DFT results

| Crystal | Symmetry | Case | Method | Remark | Result |
|---|---|---|---|---|---|
| gaseous Ru(acac)(cod) | - | name: (acetylacetonato)(1,5-cyclooctadiene)ruthenium | ωB97X-D3(BJ) | - | center-to-ligand Ru-O separation 2.070 Å; shortest center-to-ligand Ru-C distance 2.094 Å; longest centre–ligand distance r_max(Ru–C) 2.104 Å; θ(O–Ru–O) 90 deg; O-Ru-cod angle 135 degrees |
| silicon | - | Fe_i center, charge 0, spin 1, about Td symmetry, nucleus: Si with 4 Si at 2.36 Å, 5.94 Å from the atom with the most spin, mean of 12 alike | HSE | the isotropic part lacks core polarization | ²⁹Si isotropic hyperfine coupling constant 1.25 MHz; A_dip(²⁹Si) (A∥ = A_iso + 2A_dip) -0.08 MHz |
| Ti2AlN MAX phase | - | at the r2SCAN equilibrium geometry | r²SCAN | - | average Fermi velocity 4.33 ×10⁵ m/s |
| iridium | Fm-3m, No. 225 | substitutional Os on the Ir site at the maximum of the generalized stacking fault energy (GSFE) curve for 1/6[11-2] slip on the (111) plane | RPBE on r2SCAN geometries | not checked against measurements | segregation energy at the site closest to the fault plane (negative = bound) 0.086 eV; minimum segregation energy among sites near the fault, negative if attractive -0.060 eV |
| amorphous InGaZnO4 | - | O atom (bonded to 3 In and 1 Zn; 2.63 Å from the defect) at an O vacancy holding one H (charge +1; as H on metal; the missing O was bonded to 3 In and 1 Zn; nearest metals Zn at 1.8 Å, In at 2.2 Å, In at 2.3 Å, In at 2.5 Å and Zn at 3.0 Å) | r²SCAN | such values missed their lab check; a learned potential made the glass | ¹⁷O quadrupole coupling constant (C_Q) 1.74 MHz; EFG asymmetry parameter η 0.05 |
| step Al(acac)_ad → Al_ad + acac_ad on the Mo(110) slab | - | acac: acetylacetonate | r2SCAN+rVV10//rev-vdW-DF2 | the same calculation in rev-vdW-DF2 missed its lab check; DFT didn't follow the whole path | transition-state energy relative to the adsorbed reactant 0.88 eV |
| hexagonal Mg2Ni | - | at the r2SCAN equilibrium geometry | LAK | - | ρλ along the a axis at constant λ 17.4 ×10⁻¹⁶ Ω m²; ρλ along the c axis at constant λ 11.8 ×10⁻¹⁶ Ω m²; resistivity times electron mean free path (same λ for all states, from the directional mean of the conductivity) 15.0 ×10⁻¹⁶ Ω m² |
| hafnium | P63/mmc, No. 194 | vacant hafnium site at a basal (0001) fault of type I2 | r²SCAN | not checked against measurements; the reference site may not be converged | segregation energy at the site closest to the fault plane (negative = bound) -0.004 eV; minimum segregation energy among sites near the fault, negative if attractive -0.029 eV |
| fully strained (unrelaxed in-plane) epitaxial Nb layer on Os(0001) | - | - | RPBE | the same calculation in r2SCAN+rVV10 missed its lab check on wetting | film growth energy per atom for ML 1 with unstrained bulk metal as the reference (negative sign = wetting) -0.04 eV; energy cost per atom of growing monolayer 2 from strain-free bulk metal 0.23 eV; energy cost per atom of growing monolayer 3 from strain-free bulk metal 0.33 eV; change in surface free energy from the first ML at 0 K, with the metal chemical potential set to the bulk metal -0.10 J m-2; average energy per atom to desorb the whole first monolayer as free atoms 6.43 eV; first-monolayer subsurface energy relative to the surface overlayer, per atom (negative if burial is favoured) 0.12 eV |
| zinc-blende GeSi | F-43m | Mg on Si's site, ordered model, charge -2, no free-carrier scattering, 1e20 defects/cm³ | r2SCAN + T-matrix and Boltzmann transport | this method missed its lab check on dopants that give free carriers; the change in the bonds probably reaches beyond the atoms calculated; the real, disordered material conducts heat much less well | 300 K lattice thermal conductivity with phonon MFPs boundary-limited to 20 nm 7.43 W/(m K); 300 K lattice thermal conductivity with phonon MFPs boundary-limited to 100 nm 15.0 W/(m K); 300 K lattice thermal conductivity with phonon MFPs boundary-limited to 1000 nm 27.8 W/(m K) |
| amorphous gallium-zinc oxide (1:1 Ga:Zn) | - | H atom (neighbours Zn at 1.79 Å (which has 4 O), Zn at 1.90 Å (3 O), Zn at 2.21 Å (4 O); nearest O at 2.42 and 2.47 Å) with the most spin in its sphere at interstitial H (charge 0; as H on metal; nearest metals Zn at 1.8 Å, Zn at 1.9 Å, Zn at 2.2 Å, Zn at 2.6 Å and Zn at 2.8 Å) | r²SCAN | a learned potential made the glass; the structure isn't a minimum in HSE06; this form is never the stable one in HSE06 | site-projected s spin magnetisation (PAW sphere) 0.185 electrons |
| SiO2(101) surface (α-cristobalite) bearing 4.9 OH/nm² as single silanols | - | reaction O-Hf(C5H5)(NMe2)2* + iPrOH → O-Hf(C5H5)(NMe2)(OiPr)* + HNMe2 (co-reactant's ligand exchange; following O-H* + HfCp(NMe2)3 → O-Hf(C5H5)(NMe2)2* + HNMe2; the grafted Hf is bonded to one O of the surface), 1.63 nm² slab cell | RPBE//r2SCAN+rVV10 | r2SCAN+rVV10 missed its lab check on barriers; a higher saddle may lie on the way; a lower path may exist | activation energy from the adsorbed state 1.18 eV; transition-state energy relative to the separated reactants 1.01 eV |
| cubic diamond (carbon) | - | Se_C center, neutral charge state | HSE06 (partly with r2SCAN force constants) + T-matrix and Boltzmann transport | the same calculation in r2SCAN missed its lab check; from a small supercell, whose images affect the defect strongly; rough, as an atom is too loosely held to be harmonic; rough, as it relaxed to another structure than r2SCAN's; that move may be an artifact of one k-point; rough, as its distortion may be an artifact of one k-point | 300 K lattice thermal conductivity at a defect density of 1E17 cm-3 2570 W/(m K); 300 K lattice thermal conductivity at a defect density of 1E18 cm-3 2240 W/(m K); phonon thermal conductivity at 300 K and a defect density of 1 × 10¹⁹ cm⁻³ 1180 W/(m K); κ_latt(300 K) at a defect concentration of 1×10²⁰ cm⁻³ 269 W/(m K) |
| surface reaction CH2CHCHCH2(ads) + O(ads) → CH2CHCHCH(ads) + OH(ads) on Ru(10-11) | - | - | optB88-vdW//rev-vdW-DF2 | the same calculation in rev-vdW-DF2 missed its lab check | Ea relative to separately adsorbed reactants 1.32 eV |
| hydroxylated monoclinic HfO2(-111), with 2.3 terminal OH and 2.3 bridging OH per nm² | - | Ru atom (bonded to 10 C) of intact adsorbed RuCp2, coverage 0.76 per nm² | r2SCAN+rVV10 | - | d_min(Ru–C) 2.17 Å; largest bonded Ru–C distance 2.19 Å; Δz above the uppermost heavy atom of the adsorbate-free surface 3.2 Å |
| Co(SiH3)(CO)(g) dissociating to Co(SiH3)(g) and CO(g) | - | - | B2GP-PLYP-D3(BJ)//ωB97X-D3(BJ) | not checked against measurements | 0 K bond dissociation energy 1.40 eV |